Computed values

formula & symmetry & functional & result \\
\hline
LaPd$_{5}$Ge$_{3}$ & Cmcm & DFT-r2SCAN & net magnetic moment 0.00 μB/atom \\
InSiS$_{3}$ & P$\bar{3}$1m & DD-RSH-CAM & calculated band gap by DD-RSH-CAM 2.47 eV \\